Simulation summary

According to spin-polarised G0W0@r2SCAN (with PBEsol+U's spin-orbit coupling added), CdMn3O4 (R-3m, no. 166) (start: r²SCAN) has an Eg (r²SCAN+G₀W₀+SOC) of 1.49 eV, an exchange splitting of the conduction band edge from G0W0 on top of r2SCAN including spin-orbit coupling of 0.00 eV and an E(lowest empty d) − E_CBM (G₀W₀/r²SCAN + SOC) of 3.05 eV. At the DD-r2SCANH level, Ca2Cl3F (P42/mcm) shows a calculated band-gap energy of 7.20 eV. At the r²SCAN level, Mn2Na4Pb5Te9 (I4/mmm, no. 139) shows a cell volume per atom of 31.8 A^3/atom. At the r²SCAN level, HgPt4S5 (I-4m2, no. 119) shows an E_form of -0.41 eV per atom. At the r2SCAN+U level, Cr2O6Tc (P42/mnm, no. 136) shows a maximum local moment m_max of 2.31 Bohr magnetons, a Js of 0.90 T, an unsigned degree of spin polarisation at EF of 100 % and a magnetic energy difference ΔE = E_other − EFM (lowest-energy other order) of 16 meV per magnetic atom. At the r2SCAN+rVV10 level, O5PbSr4 (C2/m, no. 12) shows a total magnetic moment per atom of 0.00 μB per atom. According to r²SCAN, n = 3 Ruddlesden-Popper Ba4O10Pb3 has a calculated band-gap energy of 0.00 eV. At the r²SCAN level, Hf9Mo4Ni (P63/mmc) shows a −ΔE_rxn for F2 uptake of 10.13 eV per molecule and a first-step gravimetric F2 capacity of 22.3 %. At the r2SCAN+U level, Co2O5Sr2 (Pm, no. 6) shows a total magnetic moment per atom of 0.00 μB per atom. According to r2SCAN+rVV10, Hg2NiPdS4 (P-1, no. 2) has a D_calc of 7.16 g/cm^3, a formation energy with respect to competing phases of 45 meV atom⁻¹ and an atomization energy per atom of 3.22 eV per atom. According to r²SCAN, chalcopyrite zinc silicon diarsenide has an elastic shear modulus of 48.7 GPa and an elastic modulus of 121 GPa. At the GGA-PBE level, Cr5CoB4 (P4/m) (no spin) shows a K0 of 300 GPa. According to GGA-PBE, CaF3Li (Pnma, no. 62) has a D_calc of 3.02 g/cm^3, a formation energy with respect to competing phases of 37 meV atom⁻¹ and an atomization energy per atom of 4.89 eV per atom. According to r2SCAN+U, F6KLi2Mn (P-1, no. 2) has a calculated lowest direct bandgap of 0.55 eV. At the r2SCAN+rVV10 level, AlH3O6Te (P1, no. 1) shows an E_form of -1.58 eV per atom. At the r2SCAN+D4 level, (POCl3)(Cl2) (R3m) shows a cell volume per atom of 26.5 A^3/atom.